anatase-type ZrO2 (I41/amd), at 12 GPa; HSE06; volume change -5.569 %
zircon-type HfSiO4, at 10 GPa; r²SCAN; volume change -3.705 %
In4GaAsSb4 (R3m), at 1.5 GPa; r²SCAN; volume change -2.927 %
hexagonal BN, at 4 GPa; r2SCAN+rVV10; volume change -7.116 %
CeFeGe3 (I4mm), at 7.5 GPa; r²SCAN; volume change -5.862 %
As4Se3 (R-3m), at 3 GPa; r2SCAN+D3(BJ); volume change -6.862 %
TaMo8 (I4/mmm), at 3 GPa; r²SCAN; volume change -1.094 %
ordered Sc0.25In0.25Al0.5N (R-3m), at 10 GPa; r²SCAN; volume change -3.898 %